DFT results

compound, case, functional, remark, longitudinal force constant ΦL(Zr–N) for the 2 N atoms nearest to Zr [eV/Å²], spring constant for stretching between zirconium and the 3rd closest nitrogen atom [eV/Å²], bond-stretching force constant k between Zr and its 4th closest N atom [eV/Å²]
AlN, "Zr incorporated on the Al sublattice, uncharged, spin magnetic moment 1 μB", DFT-r2SCAN, the force constants are rough, 8.2, 11.2, 7.5